First-principles data

GGA-PBE gives a neutral vacancy on the nickel sublattice (VNi) in CoNiSi4 in P-1 (36-atom supercell, referenced to the pure elements) (remark: doubtful: it includes the strain energy of another functional's geometry) an E_form of 2.15 eV.